First-principles data

- ion-pair production in the gas phase (e + TaOF<sub>3</sub> → TaF<sub>3</sub>⁺ + O⁻ + e): ωB97M-V//ωB97X-D3(BJ) (remark: not checked against measurements) reaction threshold energy from thermochemistry at 0 K 14.59 eV
- amorphous InGaZnO4, Ga atom (bonded to 4 O and 1 H; to 4 O without the defect; 1.95 Å from the defect) at interstitial H (charge -1; as H on metal; nearest metals In at 1.9 Å, Ga at 2.0 Å, Zn at 2.6 Å, Ga at 3.1 Å and Zn at 3.4 Å): LAK on r2SCAN geometries (remark: such values missed their lab check; a learned potential made the glass; usually not the lowest form at this charge) C_Q (e²qQ/h) of ⁷¹Ga 11.8 MHz